With DFT (r2SCAN), we obtain for B_Si at the coincidence interface of tetragonal WSi2(110) with 3C-SiC(111) terminated by Si (A = 0.71 nm² per solute, coincidence lattice of 4:9 surface meshes, azimuthal rotation 0.2°, SiC strained by -1.7% and -2.5%) (remark: not checked against measurements; an idealized interface, with no sites tried inside the SiC) a surface segregation energy of a substitutional solute from bulk WSi2 onto the WSi2 fracture surface (< 0 when bound) of 0.01 eV.

Calculations on substitutional Cu on W sites at the WSi2(110)/TaN(0001) interface (tetragonal WSi2, Ta-terminated WC-type TaN) (A = 0.71 nm² per solute, coincidence lattice of 4:9 surface meshes, azimuthal rotation 0.2°, TaN strained by 3.1% and 2.3%) with DFT (r2SCAN) (remark: not checked against measurements; an idealized interface, with no sites tried inside the TaN; the host has moments that may be an artifact; the conductor would break within itself first) yield a surface segregation energy of a substitutional solute from bulk WSi2 onto the WSi2 fracture surface (< 0 when bound) of -3.19 eV.